Calculated properties

At the PBEsol level, Li2SO (P63mc) shows a highest zone-centre vibration of the computed cell of 654.6 cm⁻¹.
According to PBEsol, a gold atom occupying a magnesium lattice site in Ca2Mg3In (R-3m) (1 in 12) has a substitution energy of -1.1 eV.
At the PBE+D3(BJ) level, In2AlGa5N2As6 (Cm) shows a calculated band gap of 0.0 eV.
According to LDA, rock-salt MnO(110) surface (9.4 Å film) (remark: not the ground state) has a surface energy of 1.6 J/m2.
According to PBE+D3(BJ), TaSe2 (P63/mmc) has a formation energy of -0.8 eV/atom.
At the HSE06 level, Cd2AsBr(11-20) surface (P3m1) (9.0 Å film) shows a calculated band gap of 1.5 eV.
According to AM05, a gold atom occupying a tin lattice site in BaSnZr2O6 (Pmm2) (1 in 4) has a net spin moment of the cell of 0.998 μB and a largest spin moment on one atom of 0.238 μB.
At the SevenNet-0+D3(BJ) (machine-learned potential) level, HfTiCl8 (P-1) shows a volume of 25 Å³/atom.
At the PW91 level, Ni2GeSi(110) surface (Pmm2) (6.9 Å film) shows a work function of 4.7 eV.
At the vdW-DF-cx level, Cs2Y2Hg2SeS5 (Amm2) shows a mean electron effective mass of 0.30 m_e.
According to PBEsol, neutral interstitial aluminum in S-phase MgCuAl2 (32-atom cell) has a density of states within about 0.4 eV of the Fermi level of 0.267 states/eV per atom.
According to PBEsol, Al substituting for Ge (next to 3 Ge and 1 Si) in Ge2Si (C2/m) (under +0.5% of biaxial strain in the (001) plane ({311} on the underlying cubic axes), 1 in 24) has a lattice constant a of 13.15 Å, a lattice constant b of 3.986 Å, a lattice constant c of 5.580 Å, a mean distance from the doped site to its 4 nearest neighbours of 2.453 Å and a change in volume per atom of 0.053 %.
According to PBEsol, NaAgO(110) surface (I4/mmm) (13.2 Å film) has an ionization energy of 4.0 eV.
At the PBEsol level, K4Na2MnCl8 (I4/mmm) shows a density of 2.078 g/cm³, a mean distance to the nearest neighbour of 2.784 Å, a lattice constant a of 8.493 Å, a lattice constant c of 11.99 Å, a mean distance from Na to its 6 nearest neighbours of 3.022 Å and a mean distance from K to its 6 nearest neighbours of 3.025 Å.
According to vdW-DF-C09, Ga substituting for Si in Si2GeO6 (C2) (1 in 8) has a net spin moment of the cell of 1 μB and a largest spin moment on one atom of 0.174 μB.
At the r²SCAN level, rock-salt YN (Fm-3m) shows a bulk modulus of 170 GPa.
At the r²SCAN level, In2GaP2As(010) surface (Imm2) (6.1 Å film) shows a mean distance to the nearest neighbour of 2.455 Å, a distance between the film's outermost nuclei of 4.342 Å and a shortest distance between two atoms of 2.402 Å.
According to PBEsol, W(111) surface (Im-3m) (16.4 Å film) has a surface energy of 3.8 J/m2. When W (Im-3m) is measured, the mean surface energy is 2.8 J/m² (solid-vapor surface).
According to MACE-MPA-0 (machine-learned potential), Ga2Sc3AlB2N8 (C2) (remark: doubtful: it relaxed to a cell whose proportions differ from the given one's by over 8%) has a formation energy of -1.0 eV/atom.
At the r2SCAN+SOC level, Au substituting for Cu in CuZnS2 (P3m1) (under +2% of biaxial strain in the (0001) plane, 1 in 9) shows a density of states within about 0.4 eV of the Fermi level of 0.483 states/eV per atom.
According to PBE+D3(BJ), a free-standing 2D crystal of Sn2GeSe6 (C2/m) (2 layers) has an electron affinity of 5.5 eV.
At the PBE0@PBE level, the (001) surface of LiNbO3 (C2/c) (19.6 Å film) shows a calculated smallest direct gap of 5.186 eV. When bulk LiNbO3 (R3c) is measured, the smallest direct gap is 4.3 eV (single crystal, 298 K, direct transition).
According to vdW-DF-cx, a neutral Te vacancy in WMoSe2Te2 (P-6m2) (24-atom cell) has a calculated widest gap near the Fermi level of 0.207 eV and a calculated gap between filled and empty levels of 0.207 eV.
At the r²SCAN level, a nitrogen atom occupying an oxygen lattice site (site 1 of 2) in Cs3TaO8 (I-42m) (1 in 16) shows a lattice constant a of 7.463 Å, a lattice constant c of 8.314 Å, a mean distance from the doped site to its nearest neighbour of 1.380 Å and a change in volume per atom of 0.819 %.